Task: estimate the B3LYP-D4/C-PCM result for the second transition state for Ga–N bond cleavage by aqueous F⁻ in the GaN cluster model Ga(OH)F(H2O)-NHGa(OH)2(H2O) (3 further explicit waters, etchant at 1 mol/L, a path on which the metal first binds the new group; at this point: Ga-N breaks).
Answer: interatomic distance r(Ga-N) for the bond to the departing group 2.946 angstrom and imaginary frequency magnitude 151 cm^-1